Computed values

Task: estimate the r2SCAN+rVV10 result for beta-indium monoselenide.
Answer: enthalpy of formation -0.65 eV/atom
In the lab, InSe (phase not stated) shows a formation enthalpy of -118 kJ/mol (powder, 298.15 K, uncertainty 13 kJ/mol, auxiliary data not documented, oxygen combustion calorimetry).

Q: What does r2SCAN meta-GGA give for a disordered solid solution of ZnSe0.927O0.073 in F-43m, no. 216?
A: The enthalpy of formation is -0.87 eV/atom.

Q: What does r2SCAN meta-GGA give for a disordered solid solution of SrCuTe0.733S0.267F in P4/nmm, no. 129?
A: The enthalpy of formation is -2.16 eV/atom.

Q: What does r2SCAN+rVV10 give for a disordered solid solution of WS1.5Se0.5 in P63/mmc, no. 194?
A: The enthalpy of formation is -0.84 eV/atom.

Task: estimate the r2SCAN+rVV10 result for a disordered solid solution of CdGeAs1.792P0.208 in I-42d, no. 122.
Answer: enthalpy of formation -0.13 eV/atom

Task: estimate the r2SCAN+rVV10 result for Zr5Se8 in Cm.
Answer: enthalpy of formation -1.52 eV/atom

Q: What does r2SCAN+rVV10 give for yttrium thiophosphate (YPS4) in C2/m, no. 12?
A: The enthalpy of formation is -1.15 eV/atom.

Q: What does r2SCAN meta-GGA give for a disordered solid solution of Ba2Mg0.5Zn0.5TeO6 in Fm-3m, no. 225?
A: The enthalpy of formation is -2.37 eV/atom.

Q: What does r2SCAN+U+rVV10 give for FeH10C8O12 in P-1, no. 2?
A: The enthalpy of formation is -0.86 eV/atom.

Task: estimate the r2SCAN+rVV10 result for In2Ba3P4 in C2/c, no. 15.
Answer: enthalpy of formation -1.03 eV/atom

Task: estimate the r2SCAN meta-GGA result for a random alloy of GdGa0.625Sc0.375O3 in Pnma.
Answer: enthalpy of formation -3.25 eV/atom

Q: What does r2SCAN meta-GGA give for wurtzite-stannite Cu2CdGeS4 in Pmn21?
A: The enthalpy of formation is -0.52 eV/atom.

Q: What does r2SCAN+rVV10 give for zinc telluride (ZnTe) in R-3m, no. 166?
A: The enthalpy of formation is -0.43 eV/atom.
Experimentally, ZnTe (F-43m) has a formation enthalpy of -28.5 kcal/mol (298 K).

Q: What does r2SCAN+rVV10 give for a random alloy of In0.111Al0.889As in F-43m?
A: The enthalpy of formation is -0.58 eV/atom.

Task: estimate the r2SCAN+rVV10 result for a random alloy of W0.744Sn0.256S2 in R3m (remark: The semilocal gap was 0.10 eV narrower at other k-points than at the end members' valleys, so the gap is too wide by about that).
Answer: enthalpy of formation -0.59 eV/atom

Q: What does r2SCAN meta-GGA give for a disordered solid solution of Zr0.25Hf0.75CuSi2 in P4/nmm, no. 129?
A: The enthalpy of formation is -0.49 eV/atom.

Q: What does r2SCAN+U give for a disordered solid solution of V0.5Ti0.5O2 in Pnma, no. 62?
A: The enthalpy of formation is -2.81 eV/atom.

Q: What does r2SCAN meta-GGA give for HfCu2Te2Se in C2/m, no. 12?
A: The enthalpy of formation is -0.67 eV/atom.

Q: What does r2SCAN meta-GGA give for FeBi4S7 in C2/m, no. 12?
A: The enthalpy of formation is -0.42 eV/atom.

Task: estimate the r2SCAN meta-GGA result for β-iron tetraphosphide.
Answer: enthalpy of formation -0.35 eV/atom

Q: What does r2SCAN+rVV10 give for a disordered solid solution of W0.95Pt0.05Se2 in P63/mmc, no. 194?
A: The enthalpy of formation is -0.56 eV/atom.

Q: What does r2SCAN meta-GGA give for a disordered solid solution of Nb1.167V3.833Se4 in I4/m, no. 87?
A: The enthalpy of formation is -0.81 eV/atom.

Q: What does r2SCAN meta-GGA give for vanadyl arsenate (VO(AsO4)) in Pnma, no. 62?
A: The enthalpy of formation is -1.86 eV/atom.

Q: What does r2SCAN+rVV10 give for BiK5O in Immm, no. 71?
A: The enthalpy of formation is -0.76 eV/atom.

Q: What does r2SCAN meta-GGA give for a disordered solid solution of CuIn0.733Rh0.267O2 in R-3m, no. 166?
A: The enthalpy of formation is -1.19 eV/atom.

Q: What does r2SCAN meta-GGA give for a random alloy of Ti0.5Mn0.5B2 in P6/mmm?
A: The enthalpy of formation is -0.67 eV/atom.

Task: estimate the r2SCAN+rVV10 result for a random alloy of Pb0.5Sc0.5S in Fm-3m (remark: The cell didn't keep the structure that is given, since its atoms moved up to 1.8 Å from their sites and it was strained by 10%, so its values are those of a distorted form).
Answer: enthalpy of formation -1.36 eV/atom

Task: estimate the r2SCAN+rVV10 result for Sn2SiS4 in P21/c, no. 14.
Answer: enthalpy of formation -0.62 eV/atom

Q: What does r2SCAN+U give for a random alloy of LaTi0.25Pd0.75O3 in Pnma?
A: The enthalpy of formation is -2.63 eV/atom.

Task: estimate the r2SCAN+rVV10 result for Sn2SeS3 in Pm, no. 6.
Answer: enthalpy of formation -0.49 eV/atom

Task: estimate the r2SCAN+rVV10 result for TaTi2S6 in P-31m, no. 162.
Answer: enthalpy of formation -1.42 eV/atom

Q: What does r2SCAN+rVV10 give for CrBiS3 in P21/m, no. 11?
A: The enthalpy of formation is -0.66 eV/atom.